Computed values

hexagonal Al1 N1 (P6₃mc) (wurtzite phase, tensile loading along [21̄1̄0] at a fixed pressure of −2 GPa, remaining stresses relaxed, stress and strain measured from the hydrostatically loaded crystal) was studied in HSE06 on r2SCAN geometries (remark: on a coarse k-mesh that may miss the band edges), where its bandgap at the r2SCAN peak stress equals 4.18 eV.
Within DD-PBE0, N on O's site in amorphous In-Ga-Zn oxide (In:Ga:Zn = 4:1:1) (at an O site originally bonded to Zn at 2.02 Å, In at 2.16 Å, In at 2.16 Å, In at 2.39 Å) (remark: a learned potential made the glass; not checked against measurements, and a related check on crystals missed; a single hole may be bound too weakly; one site in one model) is found to have a (0/+) thermodynamic transition level below the conduction band edge of 1.10 eV, a (-/0) thermodynamic transition level below the conduction band edge of 0.91 eV, a (0/+) thermodynamic transition level above the valence band edge of 1.81 eV and a (-/0) thermodynamic transition level above the valence band edge of 2.00 eV.
an isolated system of one neutral tin atom and one neutral iodine atom (lowest-energy spin-unrestricted solution found) was studied in scalar-relativistic r2SCAN, where its 2M_S at R = 0.9 Å equals 1, its 2M_S at R = 1 Å equals 1, its 2M_S at R = 1.1 Å equals 1, its 2M_S at R = 1.2 Å equals 1, its 2M_S at R = 1.3 Å equals 1 and its 2M_S at R = 1.4 Å equals 1.
Within PBE0-D3(BJ), gaseous GeMe3(NiPr2) is found to have a magnitude of the dipole moment of 0.29 D, an E_HOMO of -5.67 eV, a computed ΔE_HOMO-LUMO of 5.41 eV, a zero-point energy (ZPE) of 801.3 kJ/mol, a standard molar entropy at 298 K of 543 J/(mol K) and a harmonic wavenumber of the strongest infrared band of 836 cm⁻¹.
Within GGA-PBEsol, Nb at a substitutional site (NbAg) in cubic Ag (Fm3̄m) (remark: this method missed its lab check) is found to have a ΔEf at a hydrostatic volume change ΔV/V0 = -1.5% of 17 meV, a ΔEf at a hydrostatic volume change ΔV/V0 = +1.5% of -14 meV, a change in defect formation energy at -2% biaxial strain in the (111) plane of 30 meV, a change in defect formation energy at +2% biaxial strain in the (111) plane of -5 meV, a formation energy relative to the unstrained crystal at -1% strain under [100] uniaxial stress of 0 meV and a formation energy relative to the unstrained crystal at +1% strain under [100] uniaxial stress of -4 meV.
Interstitial Ge in zinc-blende SiGe (F-43m) (an ordered alloy, net spin 1 μB at charge +1 and 0 μB at charge 0, in a metastable form at charge +1) was studied in HSE (remark: one charge is never the lowest (negative U); the same atoms are lower as another defect; one vibration describes it poorly; such values missed their lab check), where its Huang–Rhys factor in charge state +1, starting from the geometry of charge state 0 equals 29, its effective vibrational energy ħΩ of the charge +1 state along the +1/0 configuration coordinate equals 10 meV, its Huang–Rhys factor in charge state 0, starting from the geometry of charge state +1 equals 27, its effective vibrational energy ħΩ of the charge 0 state along the +1/0 configuration coordinate equals 16 meV and its spectral width of the emission at T = 0 K (e⁻ capture, initial q = +1) equals 0.14 eV.
Within rev-vdW-DF2, the band of the Si-Si stretch of SiH3 bonded to Si (one mode per cell) at the reacting site after the step Si2H6(g) → Si2H5* + H* (at neighbouring atoms of two dimers in one row (bare Ge and bare Ge)) on germanium (001) (clean, 2x1 reconstruction) (2.6 nm² per periodic cell) (remark: the product may have lower forms) is found to have a bond length averaged over the stretching bonds of 2.347 Å.
Within a collision-limit estimate on CCSD(T)//PBE0-D3(BJ), the gas-phase reaction GeH3(NMe2) → GeH2(NMe2) + H (remark: not checked against measurements) is found to have a log10 k∞ (s⁻¹), upper bound, 200 °C of -20.5, a log10 k∞ (s⁻¹), upper bound, 300 °C of -14.0 and a log10 k∞ (s⁻¹), upper bound, 400 °C of -9.4.
the gas-phase dissociative ionization e⁻ + CF3NO → CF2NO + F⁺ + 2 e⁻ (parent molecule: trifluoronitrosomethane) was studied in PBE0-D3(BJ)//ωB97X-D3(BJ), where its thermochemical threshold at 0 K equals 21.39 eV.
Within ωB97M-V//ωB97X-D3(BJ), the gas-phase dissociative ionization e⁻ + Mg(CF3)Cl → Mg(CF3) + Cl⁺ + 2 e⁻ (remark: not checked against measurements) is found to have a thermochemical threshold at 0 K of 17.77 eV.
the gas-phase dissociative ionization e⁻ + Zn(CH2SiMe3)Cl → ZnCl + CH2SiMe3⁺ (rearranged) + 2 e⁻ was studied in PBE0-D3(BJ)//ωB97X-D3(BJ) (remark: not checked against measurements), where its thermochemical threshold at 0 K equals 9.53 eV.
Within ωB97M-V//ωB97X-D3(BJ), the gas-phase dissociative electron attachment e⁻ + YCl2(NHMe) → YCl(NHMe)⁻ + Cl (remark: not checked against measurements) is found to have a thermochemical threshold at 0 K of 4.36 eV.